Computed values

We ran r2SCAN meta-GGA on an In atom (neighbours O at 2.04, 2.07, 2.07 and 2.13 Å; nearest metal Ga at 3.23 Å; 4.82 Å from the defect) at an O vacancy holding two H (charge +1; as two H on metals; the missing O was bonded to 1 In and 2 Ga; nearest metals Ga at 1.8 Å, In at 2.4 Å, In at 3.1 Å, Ga at 3.3 Å and Ga at 3.4 Å) in amorphous oxide of In and Ga in the atomic ratio 1:2 (remark: a learned potential made the glass; this method's Ga and In couplings were 30 to 70% too small in two measured radicals; the isotropic part lacks core polarization; this form is never the stable one in HSE06) and found that its isotropic ¹¹⁵In HFCC is 33.5 MHz, its ¹¹⁵In A-tensor principal value (smallest by absolute value) is 31.8 MHz, its intermediate-magnitude principal value of the ¹¹⁵In hyperfine tensor is 32.1 MHz and its largest-magnitude principal value of the ¹¹⁵In hyperfine tensor is 36.6 MHz.
When Cu substituting for W at the unstable stacking fault for 1/2[11-1] slip on (112) in cubic W in #229 is calculated with r2SCAN meta-GGA, the net atomic charge of Cu from Bader analysis, site nearest the fault plane is -0.37 e, the d_NN(Cu), site closest to fault plane is 2.632 Å, the copper Bader net charge away from the fault (bulk-like site) is -0.23 e, the nearest-neighbor distance of Cu far from the fault is 2.749 Å and the relaxation volume far from the fault is -3.0 Å3.
We ran PBE0-D3(BJ)//ωB97X-D3(BJ) on the gas-phase dissociative ionization e⁻ + ZrOBr → ZrO + Br⁺ + 2 e⁻ (remark: not checked against measurements; a ground state's spin is unsure) and found that its E_th (thermochemical, 0 K) is 16.01 eV.
When an O vacancy holding two H in amorphous In-Ga-Zn oxide (In:Ga:Zn = 10:1:1) (7 sampled sites that can trap electrons, Fermi level at the conduction band minimum) is calculated with r2SCAN meta-GGA (remark: a learned potential made the glass; not checked against measurements), the proportion of sites with equilibrium charge state +2 is 100 %.
We ran r2SCAN meta-GGA on interstitial O in amorphous In-Ga-Zn oxide (In:Ga:Zn = 2:3:1) (at a site where it rests at charge 0 as a peroxide ion, with O bonded to In at 2.13 Å, In at 2.19 Å, and O bonded to Ga at 2.00 Å, Zn at 2.01 Å) (remark: a learned potential made the glass; not checked against measurements, and a related check on crystals missed; one site in one model) and found that its (0/2−) thermodynamic transition level above the valence band edge is 0.84 eV.
We ran TASK on r2SCAN geometries on rhombohedral (R3m) InGaZnO4 in which 6.25% of the In is replaced by Ta ([Ta] = 7.7×10²⁰ cm⁻³) (crystal with separate Ga and Zn layers, neutral dopants in a periodic supercell, undoped r2SCAN lattice parameters, without SOC) (remark: not checked against measurements; the Fermi level is uncertain) and found that its Fermi energy measured from the bottom of the conduction band is 1.274 eV.
When H2 adsorbed on methylated amorphous SiO2 (a model of SiOCH), with 2.8 Si-CH3 and 1.4 OH per nm², carrying the product of O-H* + RuCpEt(CO)2 → O-RuEt(CO)2* + CpH (slab cell with a surface area of 1.45 nm²) is calculated with optB88-vdW//r2SCAN+rVV10 (remark: not checked against measurements; one patch of a glass that a learned potential made; the adsorbed molecule has a nearly broken bond; the slab may have a lower form), the molecular adsorption energy (negative if bound) is 0.08 eV.
When an O atom (bonded to 3 Ga; 3.11 Å from the defect) at an O vacancy holding two H (charge +2; as one H on metal and a hydroxyl; the missing O was bonded to 3 Ga; nearest metals Ga at 1.8 Å, Ga at 1.9 Å, Ga at 2.4 Å, Ga at 3.1 Å and Ga at 3.5 Å) in amorphous Ga2O3 is calculated with r2SCAN meta-GGA (remark: not checked against measurements; a learned potential made the glass; without the cell's charged background, about 0.2 eV higher per unit of positive charge; with the core hole its sign may differ), the initial-state chemical shift of the O 1s binding energy from its mean in the defect-free film is 0.39 eV and the initial-state chemical shift of the O 1s XPS binding energy from the same atom's defect-free value is 0.26 eV.
We ran r2SCAN+rVV10 on a substrate-free HfO2 film 8 cation layers thick, cut parallel to the (011) plane of the monoclinic P21/c crystal (adsorbate: O as peroxide, atoms added per face per cell: 3, cell area: 37 Å²) (remark: not checked against measurements) and found that its mean bond length of peroxide O bound to 3 cations (at the face with the higher vacuum level) is 2.22 Å and its mean Bader charge of peroxide O bound to 3 cations (at the face with the higher vacuum level) is -0.79 e.
When CHCHCHCHCCH adsorbed on Al-terminated theta-CuAl2(001) is calculated with r2SCAN+rVV10//rev-vdW-DF2 (remark: the same calculation in rev-vdW-DF2 missed its lab check), the formation energy ΔE_f with respect to gaseous CH4 and H2 is 6.86 eV.
When Ti on Y's site in rhombohedral YOF in R-3m is calculated with DD-RSH-CAM (remark: less sure for a partly filled d or f shell; the host's gap may be too wide; this method missed its lab check), the (+/0) thermodynamic transition level above the valence band edge is 4.97 eV, the (+/0) thermodynamic transition level below the conduction band edge is 3.56 eV, the (0/−) thermodynamic transition level above the valence band edge is 6.18 eV and the (0/−) thermodynamic transition level below the conduction band edge is 2.34 eV.
We ran rev-vdW-DF2 on r2SCAN+rVV10 geometries on one Li atom on free-standing monolayer 1H-WSe2 with two Se vacancies, one in each face and as close as they can be (remark: not checked against measurements; the path crosses beside the opening) and found that its through-plane migration barrier across the sheet from the landing site is 3.41 eV.
When wz-AlN:Mg,Ta with 16.7% Mg and 8.33% Ta as percentages of all cation sites (film orientation (0001), +1% biaxial strain, Al36Mg8Ta4N48 simulation cell, one quasi-random structure) is calculated with r2SCAN+rVV10 (remark: not checked against measurements), the ε_⊥^S (static, E ⊥ c) is 8.64 and the static k value along c at fixed strain is 10.68.
We ran r2SCAN meta-GGA on substitutional Tc on the Zr site (Tc_Zr) in monoclinic ZrO2 in #14 (energetically preferred configuration in each charge state) (remark: not checked against measurements) and found that its relaxation volume of the defect with charge 0 is -1.2 Å3.
When a Ga atom (bonded to 4 O; 3.88 Å from the defect) at an O vacancy (charge 0; the missing O was bonded to 2 Ga and 2 Zn; nearest metals Ga at 1.2 Å, Zn at 1.8 Å, Zn at 1.9 Å, Ga at 2.6 Å and Ga at 2.9 Å) in amorphous InGaZnO4 of low density (5.53 g/cm³) is calculated with LAK on r2SCAN geometries (remark: such values missed their lab check; a learned potential made the glass), the NQCC C_Q for Ga-71 is -7.5 MHz.
When MoO2(acac)2 adsorbed on Mo(110) (acac: acetylacetonate) is calculated with r2SCAN+rVV10//rev-vdW-DF2 (remark: the same calculation in rev-vdW-DF2 missed its lab check on binding energies; some starts fell apart, so it may be short-lived), the harmonic Gibbs free energy of adsorption at 10 Pa and 200 °C is -5.02 eV, the harmonic Gibbs free energy of adsorption at 10 Pa and 300 °C is -4.66 eV and the harmonic Gibbs free energy of adsorption at 10 Pa and 400 °C is -4.31 eV.
When the gas-phase dissociative electron attachment e⁻ + Ir(allyl)(CO)3 → Ir(CO)3 + allyl⁻ is calculated with r2SCAN-D4//ωB97X-D3(BJ) (remark: not checked against measurements), the E_th (thermochemical, 0 K) is 2.29 eV.
When the reaction N-H* + Ru(tmm)(CO)3 → N-Ru(CO)3(tmm·H)* (Ru(tmm)(CO)3 = tricarbonyl(trimethylenemethane)ruthenium) at a full inhibitor layer of butanoic acid (bound by nPrCOOH + NH2* → C4H7O2* + NH3; 4.3 per nm²), less one molecule per cell, on a-Si3N4 with 4.3 NH2/nm² and 4.3 NH/nm² (slab cell with a surface area of 1.16 nm²) is calculated with ωB97M-V//r2SCAN+rVV10 (remark: not checked against measurements; its edge-sharing tetrahedra may be unusually reactive; one patch of a glass that a learned potential made; the slab has a lower form), the energy of the adsorbed products relative to the separated reactants is 1.08 eV.
We ran r2SCAN+rVV10 on α-In2Se3-like monolayer In2S3 (at -4% biaxial strain, in a form with sixfold metals and the middle anion moved towards a lower metal, on the polar form's lattice) (remark: not checked against measurements) and found that its energy relative to the polar phase is -144.36 meV per 5-atom cell.
When an O atom (bonded to 1 In, 1 Ga and 1 Zn; 2.95 Å from the defect) at interstitial H (charge -1; as a hydroxyl; nearest metals Zn at 2.6 Å, In at 2.6 Å, In at 2.7 Å, Ga at 3.0 Å and Ga at 3.1 Å) in a-In–Ga–Zn–O with cation ratio In:Ga:Zn = 1:3:2 is calculated with r2SCAN meta-GGA (remark: such values missed their lab check; a learned potential made the glass; metals trap two of the electrons, and in HSE06 such forms are almost never as stable as charge +1), the oxygen-17 quadrupolar coupling C_Q is 4.84 MHz and the asymmetry parameter η of the electric field gradient tensor is 0.41.
We ran r2SCAN+rVV10 on the reaction SiH2Cl2(g) → SiH2Cl* + Cl* (dissociative adsorption; the two halves go to the two atoms of one dimer) at whichever two nearby dimer atoms give the lowest path (bare Si and bare Si) on clean Si(001)-(2×1) (lateral cell area of 2.36 nm²) (remark: this method missed its lab check on barriers) and found that its activation energy from the adsorbed state is 0.07 eV, its saddle-point energy relative to the separated reactants is -0.39 eV, its backward reaction barrier is 1.93 eV and its overall energy barrier (largest rise from any state to a later one) is 0.07 eV.
When AlN in P63mc (wurtzite structure, in tension along [0001], other stresses relaxed) is calculated with r2SCAN meta-GGA (remark: this method missed its lab check), the ideal tensile strength σ_ideal at the first Cauchy stress maximum is 42.7 GPa and the σ_ideal/E is 0.124.
We ran r2SCAN meta-GGA on an O vacancy in an Mo(110)/monoclinic HfO2(010)/Mo(110) stack (within the monoclinic HfO2 layer, d = 4.5 Å from the electrode's outermost plane, interface 2, 3 Hf neighbours, 9.4×10¹³ cm^-2) (remark: one site in one model; another charge is nearly as low) and found that its charge state of the defect when the electrode sets the Fermi level is 1 e, its number of electrons transferred from the defect to the electrode (Bader) is 0.31 and its shortest distance across the vacancy, Hf-Hf is 3.36 Å.
When an N DB (two Si backbonds) + F near the Si4O5N2/Si(001) interface (at a depth of 4.5 Å in amorphous Si4O5N2 from interface 2) is calculated with r2SCAN meta-GGA (remark: one site in one model; the site was built around H, so may be tight; a lower structure may be missing; not checked against measurements), the binding energy (positive if bound) relative to interstitial F 4.7 Å into the amorphous Si4O5N2 (Fermi level at the VBM of Si) is -1.28 eV, the binding energy (positive if bound) relative to interstitial F 4.7 Å into the amorphous Si4O5N2 (Fermi level at mid-gap of Si) is -2.04 eV and the binding energy (positive if bound) relative to interstitial F 4.7 Å into the amorphous Si4O5N2 (Fermi level at the CBM of Si) is -2.80 eV.